Simulation summary

| compound | case | method | remark | fraction of the VBM probability density in layer 6 from the bottom [%] | CBM at 0.56 of Γ→K vs. vacuum (top surface) [eV] | layer-projected weight of the conduction band minimum (CBM) on layer 1 from the bottom [%] | layer-projected weight of the conduction band minimum (CBM) on layer 2 from the bottom [%] | layer-projected weight of the conduction band minimum (CBM) on layer 3 from the bottom [%] | layer-projected weight of the conduction band minimum (CBM) on layer 4 from the bottom [%] |
|---|---|---|---|---|---|---|---|---|---|
| WSe$_{2}$, 6 layers, stacked AbA BcB AbA CaC AbA BcB | stacking listed bottom to top, anions in uppercase | HSE06 on r2SCAN+rVV10 geometries | not checked against measurements | 2 | -3.661 | 3 | 10 | 25 | 37 |